DFT results

* a-Y14.7Al11Hf6.3Ta4.8O63.2: r2SCAN+rVV10 (remark: a learned potential made the glass) mass density ρ_m 6.101 g cm⁻³, elastic modulus 136.649 GPa, average cation coordination number 5.909, mean bond distance 2.122 Å, per-atom formation energy -3.557 eV per atom